DFT results

At the r2SCAN meta-GGA level, the Ga2NiY(001) surface [Cmcm] (film thickness 9.9 Å) shows a DOS within ~0.2 eV of EF of 0.723 states/eV per atom.
According to OFR2, the (10-11) surface of Au4In2Sb [R-3m] (9.3 Å film) (remark: doubtful: the cells may differ in a second way, such as a distortion that only some of them made, so their differences needn't come from the stated change) has a DOS within ~0.2 eV of EF of 0.386 states/eV per atom.
At the DFT-LDA level, the As2HfMg(11-20) surface [R-3m] (film thickness 9.5 Å) shows a DOS within ~0.2 eV of EF of 0.321 states/eV per atom.
At the GGA-PBEsol level, Ta2CN [P-6m2] shows a DOS within ~0.2 eV of EF of 0.504 states/eV per atom.
At the AM05 level, the (100) surface of YRh2GaSi [P4/nmm] (8.1 Å film) (remark: doubtful) shows a DOS within ~0.2 eV of EF of 0.539 states/eV per atom.
According to r2SCAN meta-GGA, ZrTiAs2 [R3m] has a DOS within ~0.2 eV of EF of 0.289 states/eV per atom and an average band velocity magnitude at EF of 2.725 10⁵ m/s.
At the GGA-PBEsol level, the AgLaYZn(110) surface [P4mm] (film thickness 7.7 Å) (remark: doubtful) shows a DOS within ~0.2 eV of EF of 0.995 states/eV per atom.
At the HSE12s level, the Heusler NbNi2Sn(110) surface (film thickness 6.5 Å) shows a DOS within ~0.2 eV of EF of 0.703 states/eV per atom.
At the GGA-PBEsol level, the BaRuY3(10-10) surface [P63/mmc] (film thickness 13.4 Å) shows a DOS within ~0.2 eV of EF of 1.149 states/eV per atom.
At the HSE06 hybrid DFT level, the Os2U(10-10) surface [P63/mmc] (film thickness 14.0 Å) shows a DOS within ~0.2 eV of EF of 1.034 states/eV per atom.
At the rVV10 level, AsP3 [Cm] shows a DOS within ~0.2 eV of EF of 0.157 states/eV per atom and an average band velocity magnitude at EF of 4.552 10⁵ m/s.
According to TM, the AgAuMg2(110) surface [Fm-3m] (film thickness 11.5 Å) has a DOS within ~0.2 eV of EF of 0.372 states/eV per atom.